Computed values

SbS2 [C2] by PET-OMat-S+D3(BJ) (machine-learned potential) => minimum optical phonon frequency ω_min at the Γ point (imaginary modes negative) 30.51 cm⁻¹
bct Si [I4/mmm], uniaxial strain ∥ [001]: +1.5% by r2SCAN => cell length a 6.628 Å, cell length c 3.899 Å, calculated density 2.178 g/cm^3, average nearest-neighbor distance 2.356 Å, shortest bond length from Si to its first coordination sphere 2.356 Å, longest Si–neighbour distance in the first coordination sphere 2.379 Å; vs experiment: unstrained Si (diamond cubic, Fd-3m): density = 2.34 g/cm³ (293 K)